{"formula": "monoclinic O₂Zr", "case": "O self-interstitial, -1 charge state, S = 1/2, symmetry close to C1", "xc": "DFT-HSE06", "remark": "this charge is never the stable one", "net spin on all the O atoms [electrons]": 1.05, "net spin on all the Zr atoms [electrons]": -0.05}
{"formula": "quartz (O₂Si)", "sg": "P3₂21", "case": "Sn atom occupying a Si lattice site complexed with an O monovacancy, -1 charge state, S = 1/2, symmetry close to C1", "xc": "DFT-HSE06", "net spin on all the O atoms [electrons]": 0.32, "net spin on all the Si atoms [electrons]": 0.33, "net spin on all the Sn atoms [electrons]": 0.35}
{"formula": "cubic O₃Y₂", "sg": "Ia3̄", "case": "O self-interstitial, +1 charge state, S = 1/2, symmetry close to C1", "xc": "r2SCAN on HSE06 geometries", "net spin on all the O atoms [electrons]": 1.02, "net spin on all the Y atoms [electrons]": -0.02}
{"formula": "wurtzite ZnO", "sg": "P63mc", "case": "Se on O's site, charge +1, spin 1/2, about C1 symmetry", "xc": "DFT-HSE06", "net spin on all the O atoms [electrons]": 0.36, "net spin on all the Se atoms [electrons]": 0.53, "net spin on all the Zn atoms [electrons]": 0.11}
{"formula": "anatase TiO2", "sg": "I41/amd", "case": "Y on Ti's site, charge +1, spin 1, about D2d symmetry", "xc": "r2SCAN on HSE06 geometries", "remark": "a lower, rearranged state exists", "net spin on all the O atoms [electrons]": 2.10, "net spin on all the Ti atoms [electrons]": -0.10, "net spin on all the Y atoms [electrons]": 0.00}